wurtzite aluminium nitride, (C_N–Ge_Al) defect complex, charge +1, spin 1/2, about Cs symmetry, nucleus: Al with 3 N at 1.86 to 1.88 Å and 1 C at 2.10 Å, 2.1 Å from the atom with the most spin / hybrid DFT (HSE06) / ²⁷Al nuclear quadrupole coupling constant (NQCC) 14.1 MHz / η_EFG 0.19 / local spin population from Voronoi analysis 0.075 electrons / Ns↑ − Ns↓ in the atom's PAW sphere 0.003 electrons / integrated p spin density inside the atomic PAW sphere 0.033 electrons / d-projected spin magnetization within the atom's PAW sphere 0.016 electrons
sapphire (Al2O3), Bi on Al's site, charge +1, spin 1/2, about C3 symmetry, nucleus: Al with 6 O at 1.82 to 2.00 Å, 3.43 Å from the atom with the most spin, mean of 3 alike / hybrid DFT (HSE06) / ²⁷Al nuclear quadrupole coupling constant (NQCC) -4.66 MHz / η_EFG 0.52 / local spin population from Voronoi analysis -0.001 electrons / integrated p spin density inside the atomic PAW sphere -0.001 electrons